Calculations on gaseous Si(GeH3)(OMe)3 (name: (germyl)trimethoxysilane) with G0W0@ωB97X-D3(BJ)//ωB97X-D3(BJ) (remark: not checked against measurements) yield an ionisation energy of occupied level 14, counted from the highest, degenerate levels grouped of 22.5 eV, an ionisation energy of occupied level 15, counted from the highest, degenerate levels grouped of 22.9 eV, an ionisation energy of occupied level 16, counted from the highest, degenerate levels grouped of 31.0 eV and an ionisation energy of occupied level 17, counted from the highest, degenerate levels grouped of 31.8 eV.

Calculations on gaseous In(EtCp)Me2 (name: (ethylcyclopentadienyl)dimethylindium) with G0W0@ωB97X-D3(BJ)//ωB97X-D3(BJ) (remark: not checked against measurements) yield an ionisation energy of occupied level 14, counted from the highest, degenerate levels grouped of 20.1 eV, an ionisation energy of occupied level 15, counted from the highest, degenerate levels grouped of 21.5 eV, an ionisation energy of occupied level 16, counted from the highest, degenerate levels grouped of 21.9 eV, an ionisation energy of occupied level 17, counted from the highest, degenerate levels grouped of 23.8 eV, an ionisation energy of occupied level 18, counted from the highest, degenerate levels grouped of 23.9 eV and an ionisation energy of occupied level 19, counted from the highest, degenerate levels grouped of 24.5 eV.

With G0W0@ωB97X-D3(BJ)//ωB97X-D3(BJ), we obtain for gaseous ZnMe2(SMe2) (name: (dimethyl sulfide)dimethylzinc) (remark: not checked against measurements) an ionisation energy of occupied level 14, counted from the highest, degenerate levels grouped of 15.9 eV, an ionisation energy of occupied level 15, counted from the highest, degenerate levels grouped of 20.1 eV, an ionisation energy of occupied level 16, counted from the highest, degenerate levels grouped of 21.0 eV, an ionisation energy of occupied level 17, counted from the highest, degenerate levels grouped of 21.2 eV, an ionisation energy of occupied level 18, counted from the highest, degenerate levels grouped of 23.4 eV and an ionisation energy of occupied level 19, counted from the highest, degenerate levels grouped of 25.6 eV.

With G0W0@ωB97X-D3(BJ)//ωB97X-D3(BJ), we obtain for gaseous AlPhCl2 (name: dichloro(phenyl)aluminium) (remark: not checked against measurements) an ionisation energy of occupied level 14, counted from the highest, degenerate levels grouped of 15.8 eV, an ionisation energy of occupied level 15, counted from the highest, degenerate levels grouped of 17.5 eV, an ionisation energy of occupied level 16, counted from the highest, degenerate levels grouped of 19.7 eV, an ionisation energy of occupied level 17, counted from the highest, degenerate levels grouped of 23.7 eV, an ionisation energy of occupied level 18, counted from the highest, degenerate levels grouped of 25.0 eV and an ionisation energy of occupied level 19, counted from the highest, degenerate levels grouped of 26.6 eV.

Calculations on gaseous GaCl3(C2H4) (name: trichloro(ethylene)gallium) with G0W0@ωB97X-D3(BJ)//ωB97X-D3(BJ) (remark: not checked against measurements) yield an ionisation energy of occupied level 14, counted from the highest, degenerate levels grouped of 27.8 eV.